Computed values

We ran r²SCAN on ScAu4Zn2Al (R-3m) and found that its electrons per atom (filled shells, Sc 3d) is 2.0, its band centre from the Fermi level (filled shells, Sc 3d) is -2.57 eV, its electrons per atom (filled shells, Au 5d) is 9.7, its band centre from the Fermi level (filled shells, Au 5d) is -5.34 eV, its electrons per atom (filled shells, Zn 3d) is 10 and its band centre from the Fermi level (filled shells, Zn 3d) is -7.82 eV.

When monoclinic CaEu2Al2Ge4 (C2/m) is calculated with r²SCAN, the nearest neighbours (Al–Ge) is 2.50 Å, the nearest neighbours (Eu–Ge) is 3.00 Å and the nearest neighbours (Ca–Ge) is 3.13 Å.

We ran r2SCAN+U on monoclinic SrMn4Cm3O12 (Pm) and found that its energy of formation is -2.81 eV/atom.

We ran HSE on monoclinic Cs3AsCl6 (P21/c) and found that its computed least direct gap is 4.43 eV, its computed band gap with spin-orbit coupling is 4.30 eV and its computed least direct gap with spin-orbit coupling is 4.33 eV.

When DyCoC2 (Amm2) is calculated with r²SCAN, the electrons per atom (filled shells, Dy 5d) is 2.0, the band centre from the Fermi level (filled shells, Dy 5d) is -3.92 eV, the electrons per atom (filled shells, Co 3d) is 7.8, the band centre from the Fermi level (filled shells, Co 3d) is -1.85 eV, the electrons per atom (filled shells, C 2p) is 3.3 and the band centre from the Fermi level (filled shells, C 2p) is -5.17 eV.

When Bi2ScRhO6 (P21/c) is calculated with HSE, the computed band gap is 2.78 eV.

When rhombohedral Rb2LiZnF6 (R-3m) is calculated with r²SCAN, the plasma frequency is 0.54 eV, the rms Fermi velocity is 0.44 ×10⁵ m/s, the resistivity times mean free path is 81.8 ×10⁻¹⁶ Ω m², the lowest plasma frequency is 0.25 eV, the highest plasma frequency is 0.63 eV and the resistivity times mean free path along best axis is 60.7 ×10⁻¹⁶ Ω m².

When tetragonal LaIrIn2Bi (P4/mmm) is calculated with r2SCAN+rVV10, the unscreened plasma energy of free electrons is 3.76 eV, the least unscreened plasma energy over polarisations is 3.60 eV, the lowest plasmon is 12.22 eV, the sunlight absorbed by an opaque piece is 49 %, the daylight through a 10 nm film is 18 % and the width of hyperbolic range is 0.00 eV.

When triclinic C15H14BrNO4 (P1) is calculated with r2SCAN+rVV10, the computed band gap is 4.54 eV.

We ran r²SCAN on tetragonal Nb2NiPd (P4/mmm) and found that its permittivity at 633 nm (ε1) is -14 and its permittivity at 633 nm (ε2) is 21.

We ran r²SCAN on tetragonal La4Ni3RuSi4 (P-4m2) and found that its bulk modulus is 54 GPa.

When NaCuCrCl6 (C2) is calculated with HSE, the sizes of the largest moments within atomic spheres (Cr) is 2.73 μB and the sizes of the largest moments within atomic spheres (Cu) is 0.69 μB.

We ran r²SCAN on trigonal LiMnTeO6 (P312) and found that its plasma frequency is 1.40 eV, its rms Fermi velocity is 1.37 ×10⁵ m/s, its resistivity times mean free path is 36.8 ×10⁻¹⁶ Ω m², its lowest plasma frequency is 1.11 eV, its highest plasma frequency is 1.85 eV and its resistivity times mean free path along best axis is 23.5 ×10⁻¹⁶ Ω m².

We ran r²SCAN on tetragonal Ca2Mg (P4/mmm) and found that its volume is 35.3 Å³/atom.

We ran r²SCAN on orthorhombic Y3Tl5 (Cmcm) and found that its energy of formation is -0.42 eV/atom.

We ran HSE on tetragonal Rb2TlIrO4 (I-4m2) and found that its sizes of the largest moments within atomic spheres (Ir) is 0.70 μB and its sizes of the largest moments within atomic spheres (O) is 0.22 μB.

We ran r²SCAN on hexagonal CaRh6Ge3Si (P-6m2) and found that its states at the Fermi level per eV per atom of its element (Ca 3d) is 0.16, its states at the Fermi level per eV per atom of its element (Rh 4d) is 0.54, its states at the Fermi level per eV per atom of its element (Ge 4s) is 0.042, its states at the Fermi level per eV per atom of its element (Ge 4p) is 0.15 and its states at the Fermi level per eV per atom of its element (Si 3p) is 0.11.

When orthorhombic Y6Pd5Zn (Cmmm) is calculated with r²SCAN, the unscreened plasma energy of free electrons is 4.98 eV, the least unscreened plasma energy over polarisations is 4.80 eV, the lowest plasmon is 11.25 eV, the plasmonic quality −ε1/ε2 at 633 nm is 0.54, the sunlight absorbed by an opaque piece is 39 % and the daylight through a 10 nm film is 50 %.

We ran r²SCAN on tetragonal ScFePd4Ga2 (P4/mmm) and found that its states at the Fermi level is 0.52 per eV per atom.

We ran r²SCAN on triclinic Ta2Mo13 (P-1) and found that its states at the Fermi level per eV per atom of its element (Ta 5d) is 0.34 and its states at the Fermi level per eV per atom of its element (Mo 4d) is 0.40.

We ran r²SCAN on tetragonal RhAl2 (I4/mmm) and found that its daylight through a 10 nm film is 30 %, its width of hyperbolic range is 0.00 eV and its mean interband ε2 from 800 to 2500 nm is 2.1.

We ran r²SCAN on cubic holmium monosulfide (Fm-3m) and found that its absorption of a small sphere in water (400 to 700 nm) is 70 μm²/μm³ and its absorption of a small sphere in water (700 to 1350 nm) is 1.6 μm²/μm³.

We ran r2SCAN+rVV10 on trigonal Cd2GeBr6 (P-31m) and found that its field gradient Vzz (Br) is -3.51 ×10²¹ V/m², its field gradient's asymmetry (Br) is 0.02, its quadrupole coupling size (Br) is 26.2 MHz and its highest NQR line (Br) is 13.1 MHz.

When tetragonal CoRh2 (P4/nmm) is calculated with r²SCAN, the interband ε2 (0.5 eV) is 188, the interband ε2 (0.75 eV) is 105, the interband ε2 (1 eV) is 70, the interband ε2 (1.25 eV) is 56, the interband ε2 (1.5 eV) is 44 and the interband ε2 (2 eV) is 29.